According to PBEsol, the Cl_O substitution in the TiN(001)/amorphous HfO₂/TiN(001) sandwich containing 5.2 extra O per nm² (interface #1, 2.3 Å from the electrode's outermost atomic layer, first shell of 1 Hf and 1 Ti, 8.6×10¹³/cm²) (remark: one site in one model; not checked against measurements) has an E_f at the electrode's E_F (Cl₂ and O₂ molecule references) of 1.00 eV.